DFT results

Calculations on the etch step (*Si)(*SiH)2SiH + HCl(g) → (*Si)(*SiH)2SiCl + H2(g) (HCl replacing H) on H-covered Si(110) with one adatom bound to each topmost Si (A_cell = 1.25 nm²) with r2SCAN+rVV10 yield a dipole change Δμ per cell along the outward surface normal (TS minus starting surface) of -0.38 e Å, a q_Hirshfeld(reacting Si, TS) of 0.14 e, a q_Hirshfeld(reacting Cl, TS) of -0.21 e and a shift in the out-of-plane dipole per cell relative to the pre-step surface (positive toward vacuum, after reaction and loss of any volatile product) of -0.11 e Å.
With r2SCAN+rVV10, we obtain for the etch step (*O)SiF3 + HCl(g) + NH3(g) → *OH + NH3(g) + SiClF3(g) (HCl breaking the last Si-O back bond, with NH3 as the proton's relay; once the site has reacted with 2 HF) on amorphous SiO2 surface bearing 4.1 OH per square nanometer (scission of the 1.60 Å bond at the Si with starting bonds Si-F 1.56, 1.57, 1.57 Å and Si-O 1.60 Å, in-plane cell area 1.45 nm²) (remark: one patch of a glass that a learned potential made; one site of one small amorphous model; the surface is metastable, as it has a lower form) a shift in the out-of-plane dipole per cell relative to the pre-step surface (positive toward vacuum, after reaction and loss of any volatile product) of 0.17 e Å.